TiGeO$_{3}$ (space group I4/m)
functional: r2SCAN+U+rVV10
electron mass (in the ab plane): 2.2 m_e
electron mass (along c): 0.51 m_e

LiPb2BiO4 (space group Pmmn)
functional: r2SCAN+rVV10
mean electron effective mass: 0.63 m_e